- In$_2$Mg$_2$Br$_5$Cl (I4/mmm): HSE06 (remark: doubtful: it includes the strain energy of another functional's geometry) mixing energy relative to MgInCl$_3$ and MgInBr$_3$ in the Pm$\bar{3}$m structure 0.589 meV/atom